TPSS gives an atomically thin sheet of indium sulfide InS (-1.5% uniaxial strain in its plane, at right angles to a shortest lattice vector) a theoretical lowest direct bandgap of 2.348 eV.
GW (G0W0 from PBE) predicts that ordered Si0.75Sn0.25 (No. 115) has a theoretical lowest direct bandgap of 0.928 eV.
PBE0@PBE gives perovskite LaInO3 (+2% biaxial strain in the (001) plane) a theoretical lowest direct bandgap of 4.564 eV.
PW91 gives ordered Mg0.375Zn0.625O (No. 6) (+1% uniaxial strain along [001]) a theoretical lowest direct bandgap of 1.759 eV.